Calculated properties

ordered Mg0.8Zn0.2O (No. 12) | GW (G₀W₀@r2SCAN) | calculated direct band gap: 7.01 eV | QP weight at the VBM: 0.80 | quasiparticle weight at the conduction band minimum: 0.85 | bandgap calculated with spin–orbit coupling (SOC): 6.48 eV | calculated SOC-corrected minimum direct gap: 7.01 eV
Ag2MgCr2O8 (Amm2) | r2SCAN | atomic volume: 13.8 Å3/atom
Er4Si2O7S3 (No. 141) | HSE06 (remark: 4f levels left out) | calculated direct band gap: 3.64 eV
KCaSbI6 (No. 149) | r2SCAN+rVV10 shifted to the HSE06 gap | refractive index extrapolated to infinite wavelength: 2.19 | high-frequency dielectric constant ε_∞: 4.81 | refractive index at 589 nm: 2.38 | long-wavelength birefringence: 0.023 | birefringence (λ = 589 nm): 0.041 | Abbe number (ν_d): 7.1
Bi2MgPdO6 (bismuth magnesium palladium oxide) (No. 14) | r2SCAN | Bi 6s electron count per atom (filled states): 1.8 | DOS-weighted average of E − E_VBM over occupied Bi 6s states: -8.60 eV | Bi 6p electron count per atom (filled states): 1.3 | DOS-weighted average of E − E_VBM over occupied Bi 6p states: -3.92 eV | Pd 4d electron count per atom (filled states): 7.9 | DOS-weighted average of E − E_VBM over occupied Pd 4d states: -4.13 eV
intermetallic Y5Rh2Ag (No. 140) | r2SCAN | σ_abs/V for a small spherical nanoparticle in water at λ = 400–700 nm: 20 μm²/μm³ | σ_abs/V for a small spherical nanoparticle in water at λ = 700–1350 nm: 5.4 μm²/μm³
KTlPo2 (No. 140) | r2SCAN+rVV10 | NN Tl–Po separation: 3.00 Å | NN K–Po separation: 3.71 Å
Hf2GeSb (No. 160) | r2SCAN | magnitude of e²qQ/h at the Sb site: 27.6 MHz | max. NQR freq. (Sb): 8.28 MHz
SrZnSnSe4 (strontium zinc tin selenide) (No. 40) | r2SCAN + spin-orbit coupling | hole-band spin splitting: 6 meV | linear spin-splitting coefficient for holes: 0.09 eV Å | spin-splitting energy ΔE (CB): 0.00 meV | spin-splitting coefficient α_CB: 0.07 eV Å
Sc2RuGa (P4/mmm) | r2SCAN | ε′(633 nm): 1.2 | ε_2 at 633 nm: 23
LiTiIrSi (F-43m) | r2SCAN | NN Li–Si separation: 2.58 Å | NN Li–Ti separation: 2.58 Å | NN Ti–Ir separation: 2.58 Å
intermetallic TiCrMnIr (No. 216) | r2SCAN | bulk elastic modulus: 167 GPa
FeCu2Al4 (I4/mmm) | r2SCAN | ΔE_f: -0.21 eV atom⁻¹
YAgTe2 (yttrium silver telluride) (No. 113) | r2SCAN | r2SCAN band gap without spin-orbit coupling: 1.09 eV
Zr2ON2 (No. 1) | HSE06 | calculated direct band gap: 2.94 eV | bandgap calculated with spin–orbit coupling (SOC): 2.80 eV
(NH4)4(CO3)(HCO3)2·H2O (Fmm2) | r2SCAN+rVV10 shifted to the HSE06 gap | RI at 589 nm (along a): 1.45 | refractive index n along [010] at λ = 589 nm: 1.57 | index of refraction along c at a wavelength of 589 nm: 1.58